Simulation summary

* Zr2Si (zirconium silicide) (I4/mcm), uniaxial ε_[110] = +2.4%, ε_⊥ = 0: r2SCAN density of states N(E) averaged over approximately E_F ± 0.2 eV 0.455 states/eV per atom, strain energy 7.934 meV atom⁻¹, uniaxial tensile stress (negative in compression) 5.457 GPa
* VZnCd2Pb3 (C2/m), on the lattice of VZnCd2Ga3: PBEsol+DMFT largest long-lived d-shell local moment in the paramagnetic state 1.592 Bohr magnetons, largest instantaneous d-shell moment m_inst 2.478 Bohr magnetons, ratio of the quasiparticle effective mass to the band mass 2.217
* Cu-Al compound CuAl6 (C2/m), P = 5 GPa: r2SCAN computed energy gap 0.00 eV
* UBi2O6 (uranium bismuth oxide) (P-3m1), (0001)-plane biaxial strain: +1.5%, cell clamped out of plane: r2SCAN strain energy 7.025 meV atom⁻¹, mean in-plane normal stress in the tension-positive convention 5.207 GPa
* Co-Pd compound Co3Pd5 (P4/mmm): PBEsol polycrystalline shear modulus in the Voigt-Reuss-Hill approximation 91.04 GPa, polycrystalline Young's modulus (Hill) 238.5 GPa, C11 361.6 GPa, C12 97.78 GPa, C13 169.9 GPa, C33 283.8 GPa
* HfZrMoS6 (hafnium zirconium molybdenum sulfide) (P-31c): HSE06+D3(BJ) largest atomic spin magnetic moment 1.721 Bohr magnetons
* AgCu6Ge (silver copper germanide) (P-6m2): PBEsol atomic volume 12.5 Å3/atom
* Fe2Si (iron silicide) (P-3m1), (0001)-plane biaxial strain: +1%, cell clamped out of plane: LDA magnetic moment per atom 0.65 μB/atom